First-principles data

crystal  space group  functional  remark  highest phonon wavenumber at q = 0 (without LO–TO splitting) [cm⁻¹]
tetragonal GaMoAs  I4mm  PET-OMAD-S (machine-learned potential)  without LO-TO splitting  246